PrEr3S6 in P21/m, monoclinic / a photovoltaic cell's simulation (drift-diffusion, with HSE06's gap and AMSET on r²SCAN's bands) / laser power converter efficiency at a wavelength of 450 nm 33.8 % / FF under 450 nm laser irradiation 82 % / J_sc/P_in (450 nm laser) 315 mA/W / V_oc under 450 nm laser irradiation 1.30 V
ordered ZnSe0.2S0.8 in P3m1, trigonal / a photovoltaic cell's simulation (drift-diffusion, with HSE06's gap and AMSET on r²SCAN's bands) / laser power converter efficiency at a wavelength of 450 nm 48.1 % / FF under 450 nm laser irradiation 78 % / J_sc/P_in (450 nm laser) 284 mA/W / V_oc under 450 nm laser irradiation 2.18 V